DFT results

Within DFT (r2SCAN), tetragonal YGa2AlN4 in I-4m2 (keeping the YSc2AlN4 lattice) is found to have a mean nearest-neighbor separation of 2.122 Å and a mean bond length between the Ga site and its 6 nearest neighbours of 2.273 Å. Within DFT-PBEsol, LaIn2N3 in P-3m1 (on the lattice of LaSc2N3) is found to have a mean nearest-neighbor separation of 2.340 Å and a mean bond length between the In site and its 6 nearest neighbours of 2.320 Å. Ca4P2O in I4/mmm (+1.12% shear strain between [001] and [110]) was studied in DFT-PBEsol, where its mean nearest-neighbor separation equals 2.507 Å, its shortest Ca–neighbor distance in the first coordination shell equals 2.229 Å and its distance from calcium to the furthest atom in its first coordination sphere equals 2.845 Å. rhombohedral InGaAsSb in R3m (ε_biax = +3.6% in the (0001) plane, all other strains zero) was studied in DFT-PBE, where its mean nearest-neighbor separation equals 2.711 Å, its shortest Sb–neighbor distance in the first coordination shell equals 2.722 Å and its distance from antimony to the furthest atom in its first coordination sphere equals 2.841 Å. Within DFT-PBEsol, monoclinic YSc2AlN4 in P2/m (uniaxial [010] strain of -4.5%, laterally clamped) is found to have a mean nearest-neighbor separation of 2.154 Å, a shortest Sc–neighbor distance in the first coordination shell of 2.140 Å and a distance from scandium to the furthest atom in its first coordination sphere of 2.283 Å. Within DFT-PBE, monoclinic Zn2GaSc3O8 in Cm (keeping the Zn2GaAl3O8 lattice) is found to have a mean nearest-neighbor separation of 1.903 Å and a Sc-site bond distance averaged over the first neighbor shell of 2.027 Å. Within DFT (LDA), orthorhombic SrPbZr2O6 in Pmm2 (keeping the BaPbZr2O6 lattice) (remark: doubtful) is found to have a mean nearest-neighbor separation of 2.146 Å. Within DFT-PBEsol, tetragonal NbMoRu2 in P4/mmm (ε_biax = +1.5% in the (100) plane, all other strains zero) is found to have a mean nearest-neighbor separation of 2.724 Å, a shortest Ru–neighbor distance in the first coordination shell of 2.690 Å and a distance from ruthenium to the furthest atom in its first coordination sphere of 2.886 Å. Within DFT-PBE, rhombohedral Sn3Si4Ge7 in R3m (ε_biax = +1.6% in the (0001) plane, all other strains zero) is found to have a mean nearest-neighbor separation of 2.514 Å, a shortest Si–neighbor distance in the first coordination shell of 2.427 Å and a distance from silicon to the furthest atom in its first coordination sphere of 2.539 Å. Within DFT-PBEsol, orthorhombic ordered Sn0.25Ge0.75O2 in Immm (uniaxial [010] strain of +1.6%, laterally clamped) is found to have a mean nearest-neighbor separation of 1.910 Å, a shortest O–neighbor distance in the first coordination shell of 1.891 Å and a distance from oxygen to the furthest atom in its first coordination sphere of 2.039 Å. trigonal ordered WSe1.5Te0.5 in P3m1 (ε_biax = +1% in the (0001) plane, all other strains zero) was studied in rev-vdW-DF2, where its mean nearest-neighbor separation equals 2.588 Å, its shortest Te–neighbor distance in the first coordination shell equals 2.724 Å and its distance from tellurium to the furthest atom in its first coordination sphere equals 2.724 Å. Within DFT-PBEsol, CrCl2 in Pnn2 (-2.4% biaxial strain in the (001) plane, other dimensions held) is found to have a mean nearest-neighbor separation of 2.336 Å, a shortest Cl–neighbor distance in the first coordination shell of 2.336 Å and a distance from chlorine to the furthest atom in its first coordination sphere of 2.362 Å. Within DFT-PBEsol, ScY2Al2N5 in R3m (on the lattice of ScIn2Al2N5) is found to have a mean nearest-neighbor separation of 1.974 Å and a mean bond length between the Y site and its 4 nearest neighbours of 2.150 Å. Within DFT-PBEsol, a nanosheet of ZrTiSnS6 is found to have a mean nearest-neighbor separation of 2.457 Å, a vertical distance between the top and bottom atoms of 3.130 Å, a lattice parameter along the a axis of 3.555 Å, a unit-cell parameter b of 18.64 Å and a mean bond length between the S site and its 3 nearest neighbours of 2.517 Å. tetragonal Ba2CoSi2O7 (sheared by +3% between the [110] and [001] axes) was studied in DFT-PBEsol, where its mean nearest-neighbor separation equals 1.831 Å, its shortest Si–neighbor distance in the first coordination shell equals 1.612 Å and its distance from silicon to the furthest atom in its first coordination sphere equals 1.680 Å. tetragonal HfVNiSi2 in I-4m2 (keeping the HfTiNiSi2 lattice) was studied in DFT-PBEsol, where its mean nearest-neighbor separation equals 2.479 Å and its mean bond length between the V site and its 8 nearest neighbours equals 2.525 Å.